## langasite-type Ba3Ga3NbSi2O14
r²SCAN results
mass-specific isochoric heat capacity at 298 K: 0.425 J/(g K)

## BaSrSiS4 in P21/m
r2SCAN+rVV10 results
mass-specific isochoric heat capacity at 298 K: 0.407 J/(g K)

## BaSrMgSbP in Cmc21
r2SCAN+rVV10 results
mass-specific isochoric heat capacity at 298 K: 0.295 J/(g K)

## RbCeS2 in R-3m
r2SCAN+rVV10 results
mass-specific isochoric heat capacity at 298 K: 0.328 J/(g K)

## AgSbP2S6 in P-1
r2SCAN+rVV10 results
mass-specific isochoric heat capacity at 298 K: 0.446 J/(g K)

## CsLi2BS3 in Pnma
r²SCAN results
mass-specific isochoric heat capacity at 298 K: 0.564 J/(g K)

## Y2In2SeS3 in P3m1
r2SCAN+rVV10 results
mass-specific isochoric heat capacity at 298 K: 0.326 J/(g K)

## Ni3Se4O10Cl2 in C2/m
r2SCAN+U results
mass-specific isochoric heat capacity at 298 K: 0.516 J/(g K)

## CaB2C6 in Fmm2
r²SCAN results
mass-specific isochoric heat capacity at 298 K: 0.736 J/(g K)

## B-Nb2O5 in C2/c
r²SCAN results
mass-specific isochoric heat capacity at 298 K: 0.489 J/(g K)

## NaHoNiWO6 in P21
r2SCAN+U results
mass-specific isochoric heat capacity at 298 K: 0.367 J/(g K)

## AgIn3P2Se2 in P-4m2
r2SCAN+rVV10 results
mass-specific isochoric heat capacity at 298 K: 0.277 J/(g K)

## GdMn2O5 in Pbam
r2SCAN+U results
mass-specific isochoric heat capacity at 298 K: 0.426 J/(g K)

## CaRuO3 in Cmcm
r²SCAN results
mass-specific isochoric heat capacity at 298 K: 0.509 J/(g K)

## BaC2S2O6F6 in C2/c
r2SCAN+rVV10 results
mass-specific isochoric heat capacity at 298 K: 0.626 J/(g K)

## RbMg(CO3)F in P-62m
r²SCAN results
mass-specific isochoric heat capacity at 298 K: 0.652 J/(g K)

## LaB2O4Cl in P-1
r²SCAN results
mass-specific isochoric heat capacity at 298 K: 0.492 J/(g K)

## MoSeS in P-6m2
r2SCAN+rVV10 results
mass-specific isochoric heat capacity at 298 K: 0.317 J/(g K)

## alpha-CrF4 in P42/mnm
r2SCAN+U+rVV10 results
mass-specific isochoric heat capacity at 298 K: 0.760 J/(g K)

## C2H4LiNaO5 in P-1
r2SCAN+rVV10 results
mass-specific isochoric heat capacity at 298 K: 1.28 J/(g K)

## NaScGe2O6 in C2/c
r²SCAN results
mass-specific isochoric heat capacity at 298 K: 0.598 J/(g K)

## SrAgScSe3 in P21/m
r²SCAN results
mass-specific isochoric heat capacity at 298 K: 0.302 J/(g K)

## CuIrSiS4 in Imma
r²SCAN results
mass-specific isochoric heat capacity at 298 K: 0.361 J/(g K)

## Na2MnSiO4 in Pc
r2SCAN+U results
mass-specific isochoric heat capacity at 298 K: 0.770 J/(g K)

## kalsilite KAlSiO4 in P31c
r²SCAN results
mass-specific isochoric heat capacity at 298 K: 0.745 J/(g K)

## Cu2HfTe2Se in C2/m
r²SCAN results
mass-specific isochoric heat capacity at 298 K: 0.226 J/(g K)

## CdI2-type SnSe2
r2SCAN+rVV10 results
mass-specific isochoric heat capacity at 298 K: 0.259 J/(g K)

## CaAlSiN3 in P21
r²SCAN results
mass-specific isochoric heat capacity at 298 K: 0.696 J/(g K)

## tetragonal NdVO4
r²SCAN results
mass-specific isochoric heat capacity at 298 K: 0.431 J/(g K)

## Sr-åkermanite (Sr2MgSi2O7) in P-421m
r²SCAN results
mass-specific isochoric heat capacity at 298 K: 0.568 J/(g K)

## CdZn4Te5 in P3m1
r2SCAN+rVV10 results
mass-specific isochoric heat capacity at 298 K: 0.238 J/(g K)

## Co(VO)2(PO4)2 in P21/c
r2SCAN+U results
mass-specific isochoric heat capacity at 298 K: 0.646 J/(g K)